## Li2FeTiO4 (Cm)
r²SCAN+U results
enthalpy of formation: -2.48 eV atom⁻¹

## KAu(IO3)4 (P1)
r²SCAN results
enthalpy of formation: -0.46 eV atom⁻¹

## MgNiAl<sub>2</sub> (No. 225)
GGA-PBE results
enthalpy of formation: -0.12 eV atom⁻¹

## TlAlTe<sub>2</sub> (No. 119)
GGA-PBE results
enthalpy of formation: -0.39 eV atom⁻¹

## Hf<sub>2</sub>W<sub>2</sub>Os<sub>3</sub> (No. 139)
r²SCAN results
enthalpy of formation: -0.26 eV atom⁻¹

## CoCrN<sub>2</sub> (No. 115)
r²SCAN results
enthalpy of formation: -0.35 eV atom⁻¹

## Cs<sub>2</sub>TlLuI<sub>6</sub> (No. 225)
HSEsol results
enthalpy of formation: -1.43 eV atom⁻¹

## Be<sub>4</sub>SiN<sub>4</sub> (No. 215)
GGA-PBE results
enthalpy of formation: -0.99 eV atom⁻¹

## YAlCO (No. 186)
r²SCAN results
enthalpy of formation: -1.84 eV atom⁻¹

## RbScHf<sub>2</sub>O<sub>6</sub> (No. 164)
r²SCAN+rVV10 results
enthalpy of formation: -3.43 eV atom⁻¹

## TiMnB (No. 189)
r²SCAN results
enthalpy of formation: -0.58 eV atom⁻¹

## Zr<sub>3</sub>Se<sub>2</sub>Br<sub>6</sub> (No. 164), nonmagnetic calculation
r²SCAN+rVV10 results
enthalpy of formation: -1.57 eV atom⁻¹

## SrIn2P2 (R-3m)
r²SCAN results
enthalpy of formation: -0.78 eV atom⁻¹

## Cs<sub>3</sub>Ca<sub>2</sub>MgBi<sub>3</sub> (No. 67)
r²SCAN+rVV10 results
enthalpy of formation: -0.83 eV atom⁻¹

## Cu<sub>3</sub>BS<sub>3</sub> (No. 9)
r²SCAN results
enthalpy of formation: -0.26 eV atom⁻¹

## Lu<sub>4</sub>Ta<sub>2</sub>O<sub>11</sub> (No. 5)
GGA-PBE results
enthalpy of formation: -3.25 eV atom⁻¹

## Rb<sub>2</sub>CuInCl<sub>6</sub> (No. 63)
r²SCAN+rVV10 results
enthalpy of formation: -1.66 eV atom⁻¹

## potassium hexachloromanganate(IV) (K<sub>2</sub>MnCl<sub>6</sub>) (No. 225)
GGA-PBE results
enthalpy of formation: -1.46 eV atom⁻¹

## Ni<sub>2</sub>InSe<sub>3</sub> (No. 166)
GGA-PBE results
enthalpy of formation: -0.31 eV atom⁻¹

## Na<sub>5</sub>(O<sub>2</sub>)<sub>3</sub> (No. 119)
r²SCAN results
enthalpy of formation: -1.04 eV atom⁻¹

## Rb3AuO3 (C2/m)
GGA-PBE results
enthalpy of formation: -0.96 eV atom⁻¹

## tetragonal Ba1 Li2 Se4 Sn1 (I-42m)
GGA-PBE results
enthalpy of formation: -1.19 eV atom⁻¹

## CeAgAl3 (I4mm)
r²SCAN results
enthalpy of formation: -0.42 eV atom⁻¹

## Zr<sub>3</sub>Ni<sub>2</sub>S<sub>2</sub> (No. 139)
r²SCAN results
enthalpy of formation: -0.99 eV atom⁻¹